Calculations on CaPdCuP2 in I-4m2 with PET-OMat-S (machine-learned potential) yield a modulus of rigidity (Hill average) of 43.61 GPa, a Young's modulus (Voigt–Reuss–Hill average) of 114.1 GPa, an elastic stiffness constant C11 of 163.9 GPa, an elastic stiffness constant C12 of 46.38 GPa, an elastic stiffness constant C13 of 76.77 GPa and an elastic stiffness constant C33 of 172.2 GPa. Calculations on Au2CdSiTe4 in I-4 with PBEsol yield a cell volume per atom of 30.1 Å^3/atom. With r2SCAN, we obtain for IrAgRb₂Cl₆ in P-3m1, No. 164 (remark: without LO-TO splitting) a top zone-centre optical mode of 312 cm^-1. With HSE06, we obtain for Al₂GaHf in I4/mmm, No. 139 a cell volume per atom of 17.2 Å^3/atom. Calculations on VSi₅C₆ in P3m1, No. 156 with r2SCAN yield a ΔHf of -0.24 eV atom⁻¹. Calculations on GeSi₁₁ in Pmm2, No. 25 with PET-OMAD-S (machine-learned potential) yield a cell volume per atom of 20.2 Å^3/atom. Calculations on ScMg₆Ca in P-6m2, No. 187 with HSE06 yield an electronic density of states near the Fermi level (within about 0.2 eV) of 0.668 states/eV per atom. With HISS, we obtain for ZnRu₂Cr in Fm-3m, No. 225 (under 10 GPa) a calculated Eg of 0.00 eV. With vdW-DF, we obtain for Pd₃Mg₂Sb in P-3m1, No. 164 ((0001) plane strained biaxially by +1.2%) (remark: doubtful) an energy difference ΔE with respect to the unstrained lattice of 2.915 meV/atom. With LDA, we obtain for BiBa₄Cl₅ in Immm, No. 71 an effective mass of electrons of 0.37 m_e. With HSE06, we obtain for AlCsTe₂ in C2/c, No. 15 a harmonic mean of the directional hole effective masses of 0.965 m_e. Calculations on MgZn4S5 in I-4 with PBEsol yield a bulk modulus B of 74 GPa. Calculations on ZnSrO₂ in R-3m, No. 166 with PBEsol+D3(BJ) yield an effective mass of electrons of 0.51 m_e. Calculations on ZnMg₃Se₄ in R-3m, No. 166 with PET-OMAD-S (machine-learned potential) yield a bulk modulus B of 66 GPa. Calculations on Fe₆SiGe₂ in P-62m, No. 189 with PBEsol yield a lowest q = 0 optical phonon frequency ν_opt (minus sign if imaginary) of 94.67 cm^-1. Calculations on AlLuBr₆ in C2, No. 5 with PET-OMat-S+D3(BJ) (machine-learned potential) yield a cell volume per atom of 29.9 Å^3/atom. Calculations on MgB2SiN4 in I-42m with MACE-MPA-0 (machine-learned potential) yield a ΔHf of -0.81 eV atom⁻¹. Calculations on Cd4BeTe5 in R3m (-1% uniaxial strain along [0001]) with r2SCAN (remark: without LO-TO splitting) yield a top zone-centre optical mode of 466 cm^-1. Calculations on CdLaMg₂P₃ in P6₃/mmc, No. 194 with HSE06 yield a bulk modulus B of 66 GPa. With PBEsol, we obtain for Pd₃Au in Pmm2, No. 25 an electronic density of states near the Fermi level (within about 0.2 eV) of 1.720 states/eV per atom, a mean carrier speed at the Fermi energy of 2.130 10⁵ m/s, a direction-averaged Drude plasma frequency of 4.901 eV and a ρ0λ averaged over transport directions of 6.591 10⁻¹⁶ Ω m². Calculations on AgNi₂Fe in R-3m, No. 166 with PBEsol+SOC yield an electronic density of states near the Fermi level (within about 0.2 eV) of 0.889 states/eV per atom, a largest atomic spin magnetic moment of 2.695 μ_B and a maximum absolute site-resolved orbital moment m_orb of 0.067 μ_B. Calculations on Al₂GaTi in I4/mmm, No. 139 with PBEsol yield an electrical resistivity at 300 K of 10.1 μΩ cm. With LDA, we obtain for Cs₂AsF₅ in I4mm, No. 107 (remark: without LO-TO splitting) a top zone-centre optical mode of 596 cm^-1. With LAK, we obtain for Ag₄Au₃PdSc₄ in Imm2, No. 44 an electronic density of states near the Fermi level (within about 0.4 eV) of 0.387 states/eV per atom.